| Crystal | Space group | System | Functional | Remark | Result |
|---|---|---|---|---|---|
| monoclinic Mg₃CdHf₄Pt₆ | Pm, no. 6 | - | PET-MAD-S 1.6 (machine-learned potential) | - | transverse elastic wave velocity in the polycrystal 1.816 km s⁻¹; θD from the mean sound velocity 228.9 K |
| defect stannite ZnGa₂Se₄ | I4̄2m, no. 121 | neutral gallium vacancy (VGa), 35-atom cell, from the pure elements | PBEsol | doubtful | ΔEf 4.05 eV |
| rhombohedral Ag₁₂In₆Sn | R3̄, no. 148 | neutral indium vacancy (VIn), 38-atom cell | r²SCAN | - | average nearest-neighbor outward relaxation at the defect site -0.315 Å; largest host-atom relaxation distance 3.276 Å |
| monoclinic BaWO₄(001) slab | P2₁/m, no. 11 | 14.6 Å film | PBEsol | - | electron affinity 3.96 eV |
| monoclinic Pb₃S₂Se(010) slab | P2₁/m, no. 11 | 8.4 Å film | HSE06 | - | calculated Eg (direct) 2.068 eV |
| Sc2InN3 | Cmcm | (001) surface, 9.1 Å film | HSE06 | - | ionisation energy 4.55 eV |
| Hf2ZrVN4 | R3m | Ta substituting for Hf (site 2 of 2), 1 in 8 | optB88-vdW | doubtful: the cells may differ in a second way, such as a distortion that only some of them made, so their differences needn't come from the stated change | mean density of states in a window of roughly ±0.4 eV centred on EF 0.373 states/eV per atom |
| orthorhombic La₂Y₂SnGeO | Cmcm, no. 63 | - | r²SCAN | - | Ge–neighbour distance averaged over the 9 closest atoms 3.259 Å |